Simulation summary

- a-InGaO (In:Ga = 3:1), In atom (neighbours O at 2.12, 2.17, 2.18, 2.21, 2.22 and 2.32 Å; nearest metal In at 3.27 Å; 5.33 Å from the defect) at an O vacancy holding one H (charge 0; as H on metal; the missing O was bonded to 2 In and 1 Ga; nearest metals In at 2.0 Å, Ga at 2.2 Å, Ga at 2.9 Å, In at 3.3 Å and In at 3.6 Å): LAK on r2SCAN geometries (remark: a learned potential made the glass; it may ionize in a larger cell; this form is never the stable one in HSE06) atomic s spin population ρs in the PAW sphere 0.008 electrons, p spin population ρp inside the atom's PAW sphere 0.002 electrons, net spin of d character in the atom's projector augmented-wave sphere 0.001 electrons
- a-InGaZnO4 (low density, 5.53 g/cc), In atom (neighbours O at 2.08, 2.16, 2.21, 2.25, 2.25 and 2.35 Å; nearest metal Ga at 3.09 Å; 4.0 Å from the defect) at an O vacancy with one H 2.1 Å away (charge 0; as H on metal; the missing O was bonded to 2 In and 1 Zn; the metals nearest to the vacant site are In at 2.1 Å, In at 2.1 Å, Zn at 2.4 Å, Zn at 3.6 Å and Zn at 3.6 Å): HSE06 on r2SCAN geometries (remark: a learned potential made the glass; the structure isn't a minimum in HSE06; it may ionize in a larger cell; this form is never the stable one in HSE06) atomic s spin population ρs in the PAW sphere 0.002 electrons, p spin population ρp inside the atom's PAW sphere -0.001 electrons, net spin of d character in the atom's projector augmented-wave sphere 0.000 electrons